* hexagonal RuGe (space group P6_3/mmc), started as NiAs type: MN15-L (remark: doubtful) average electron speed at the Fermi level 2.134 10⁵ m/s
* monoclinic SrAuO2 (space group C2/m), -1.5% uniaxial strain along [010]: DFT (PBEsol) strain energy per atom 1.768 meV/atom, axial stress under uniaxial loading (tensile positive) -2.271 GPa